tetragonal Ta₂MnRu in No. 123 by PBEsol+SOC -> magnetization M 0.04 μB/atom
orthorhombic NiFe₃O₆ in No. 65, under uniaxial strain of -3% in the [001] direction by r2SCAN meta-GGA -> magnetization M 0.52 μB/atom
orthorhombic CeAuOS in No. 67, shear strain of +3.6% between the [010] and [001] directions by DFT (PBEsol) -> magnetization M 0.21 μB/atom
MnAl2TiO6 in R3, +0.5% biaxial strain in the (0001) plane by HSE06 hybrid DFT (remark: not the ground state) -> magnetization M 0.50 μB/atom
MnCo2Pt9 in P4/mmm by LDA+SOC -> magnetization M 0.76 μB/atom
rhombohedral cesium hexafluoroosmate(V) (CsOsF₆) in No. 166, under uniaxial strain of +1% in the [11̄00] direction by rVV10 -> magnetization M 0.38 μB/atom
monoclinic Co₄PdPt in No. 8, lattice fixed to that of Co₄PdNi by DFT (PBEsol) -> magnetization M 1.23 μB/atom
TaNbCo4 in P-3m1, P-3m1 order with 38% unlike pairs by HSE06 hybrid DFT -> magnetization M 1.52 μB/atom
rhombohedral TiBi₂FeO₆ in No. 148, (0001)-plane biaxial strain: +3% by r2SCAN meta-GGA -> magnetization M 0.40 μB/atom
orthorhombic Sr₂Mn₄Si₃Ge in No. 38, P = 8 GPa by optB86b-vdW -> magnetization M 0.71 μB/atom
tetragonal Ni₃RhPt₄ in No. 139 by r2SCAN meta-GGA -> magnetization M 0.52 μB/atom
monoclinic C₄H₁₂CuN₂O₄ in No. 14, P = 0.5 GPa by rVV10 -> magnetization M 0.04 μB/atom
Co2NiGeSi2 in P4/mmm by r2SCAN meta-GGA -> magnetization M 0.22 μB/atom
cubic TaCo in No. 221, under biaxial strain of -3% in the (001) plane, other dimensions fixed by SOGGA (remark: not the ground state) -> magnetization M 0.00 μB/atom
orthorhombic SmPdGe in No. 63, lattice fixed to that of SmAuGe by DFT (PBEsol) -> magnetization M 0.00 μB/atom
MnFe8Pt2Pd in Amm2 by r2SCAN meta-GGA (remark: not the ground state) -> magnetization M 2.41 μB/atom
Ce2O2S in P-3m1, +3% biaxial strain in the (0001) plane by DFT (PBEsol) (remark: doubtful: the smearing may have much effect on the result) -> magnetization M 0.40 μB/atom
B2 iron monoaluminide, (111)-plane biaxial strain: -0.8% by HSE06 hybrid DFT (remark: doubtful: the run may have ended in a false, metastable or unconverged electronic or spin state) -> magnetization M 0.72 μB/atom
triclinic V₂MoS₆ in No. 2 by r2SCAN+rVV10 -> magnetization M 0.18 μB/atom
orthorhombic CeSn in No. 63, lattice fixed to that of CeGa by optB88-vdW+SOC -> magnetization M 0.29 μB/atom
monoclinic Ti₂NbTe₄ in No. 12 by r2SCAN meta-GGA (remark: doubtful: the cells may be in different spin or electronic states, so their differences needn't come from the stated change) -> magnetization M 0.08 μB/atom
Sr2FePbO6 in I4/m by LDA+SOC (remark: not the ground state) -> magnetization M 0.31 μB/atom
rhombohedral CrFeCo₄Al₂ in No. 166 by HSE06 hybrid DFT -> magnetization M 1.20 μB/atom
tetragonal HfVO₄ in No. 113 by HSE06 hybrid DFT -> magnetization M 0.17 μB/atom
monoclinic Co₂Al₃Ni₃ in No. 6 by DFT (PBEsol) -> magnetization M 0.18 μB/atom
Cs2NaMnH6 in P-3m1, +3% biaxial strain in the (0001) plane by v2-sregTM -> magnetization M 0.20 μB/atom
rhombohedral FePt₃ in No. 166 by r2SCAN+rVV10 -> magnetization M 1.01 μB/atom; vs expt.: FePt3 (disordered, Fm-3m): saturation moment per atom = 1 μB (disordered by plastic deformation, 24.9 at.% Fe)
BaRuSbO6 in P312 by DFT (PBEsol) -> magnetization M 0.33 μB/atom
rhombohedral manganese(III) sulfide (Mn₂S₃) in No. 167 by mBEEF -> magnetization M 0.00 μB/atom
orthorhombic TiRhCoCu in No. 47 by MS2 -> magnetization M 0.21 μB/atom
rhombohedral Y₂CoAuO₆ in No. 148 by r2SCAN meta-GGA (remark: doubtful) -> magnetization M 0.20 μB/atom
KVO2 in C2/m by DFT (PBEsol) -> magnetization M 0.00 μB/atom